ordered Hg$_{0.75}$Zn$_{0.25}$S [P$\bar{4}$3m] | r²SCAN | density 6.81 g/cm³ | energy above competing phases 34 meV/atom | cohesive energy 2.23 eV/atom
In$_2$ZnGeN$_4$ [Pc] | HSE06 | computed band gap 1.66 eV
Mo$_2$Mg$_4$O$_9$ [P$\bar{3}$c1] | the study of doping limits (r2SCAN+rVV10, against HSE06's band edges) | p-type doping limit above the valence-band top 0.32 eV | n-type doping limit below the conduction-band bottom 0.38 eV
NiTaP [Pnma] | r²SCAN | formation energy -0.80 eV per atom